Computed values

MACE-MPA-0+D3(BJ) (machine-learned potential) gives Ag1 Cl1 (space group P6_3/mmc) an energy relative to the rocksalt structure of 48.15 meV/atom.